First-principles data

* Ge-doped monoclinic ZrO2 (P21/c) with 12.5% of cation sites substituted, cell and ions relaxed to zero stress, single Zr28Ge4O64 SQS cell: LDA (remark: the monoclinic phase is strongly distorted) mean static permittivity (at fixed strain) 19.9, lowest principal static permittivity (at fixed strain) 16.6, middle principal static permittivity (at fixed strain) 20.6, highest principal static permittivity (at fixed strain) 22.6
* Pca2₁ Hf0.5Zr0.5O2 with 3.12% Ca on cation sites, compensated by vacancies on 1.56% of O sites, (111) film, -2% epitaxial strain, one Zr16Hf15CaO63 SQS supercell: PBEsol (remark: not checked against measurements) lattice constant a 5.198 Å, lattice constant b 5.010 Å, lattice constant c 5.048 Å
* an intermediate of the gas-phase ligand exchange TiF4 + Al(C2H5)3 → Ti(C2H5)F3 + Al(C2H5)2F, singlet, with both the old and the new bonds: r2SCAN-D4//ωB97X-D3(BJ) (remark: not checked against measurements) enthalpy at 298 K relative to the separated reactants -74.5 kJ/mol
* gas-phase EI fragmentation HfCl(NH2)2 + e⁻ → [Hf(NH2)2]⁺ + Cl + 2e⁻: CCSD(T)//ωB97X-D3(BJ) (remark: not checked against measurements) thermochemical threshold energy at 0 K 11.54 eV
* wurtzite zinc oxide, lithium-on-zinc substitution (Li_Zn), net charge -1 e: PBEsol distance from Li to O (the 4 nearest O) 1.97 Å, stretching force constant between Li and O (the 4 nearest O) 1.5 eV/Å²
* wurtzite beryllium oxide, hydrogen interstitial (H_i), net charge -1 e: HSE06 on-site force constant of H (softest direction) 10.3 eV/Å², on-site force constant of H (intermediate direction) 15.6 eV/Å², on-site force constant of H (stiffest direction) 15.6 eV/Å²
* CaSi (Cmcm), Ca-Si divacancy: r2SCAN (remark: not checked against measurements; uses lower magnetic states in which it wasn't relaxed) binding energy (positive if they attract) (Si vacancy and Ca vacancy) 0.68 eV
* gas-phase dissociation tBu-amd → CH3C(N)NC(CH3)3 + tBu, parent molecule: the neutral radical of the N,N'-di-tert-butylacetamidinato ligand: B2GP-PLYP-D3(BJ)//ωB97X-D3(BJ) (remark: not checked against measurements) bond dissociation energy at 0 K 2.78 eV
* Mo(110) surface with a 1/2 ML (2×1) oxygen overlayer in threefold sites, Cl atom (in Cl3Hf; bonded to Hf) of the adsorbed product of the step HfCl4 → HfCl3* + Cl*, θ = 0.89 nm⁻²: r2SCAN+rVV10 (remark: the product may have lower forms) bond length Cl-Hf 2.33 Å, height above the adsorbate-free surface's top heavy atom 3.6 Å
* the gas-phase reaction Si(CH3)3(NHSi(CH3)3) + Si(NH2)4 → Si(CH3)3(NH2) + Si(CH3)3(NHSi(NH2)3), second reactant: a molecular model of an amino group; surface modeled: silicon nitride: PBE0-D3(BJ)//ωB97X-D3(BJ) (remark: not checked against measurements; part of the path wasn't followed, so the barrier may be higher) transition-state enthalpy at 298 K (relative to the separated reactants, singlet path) 113.8 kJ/mol
* gas-phase dissociative electron attachment e⁻ + iPrNH2 → CH3CHNH2⁻ + CH3, parent molecule: isopropylamine: CCSD(T)//ωB97X-D3(BJ) (remark: not checked against measurements) thermochemical threshold energy at 0 K 3.93 eV
* the reaction CH2NH2* → CH2NH* + H* on W(110): non-spin-polarized r2SCAN+rVV10//rev-vdW-DF2 (remark: the same calculation in rev-vdW-DF2 missed its lab check; these minima needn't be the lowest) forward barrier from the local minimum just before the transition state 0.945 eV, reverse barrier from the local minimum just after the transition state 1.727 eV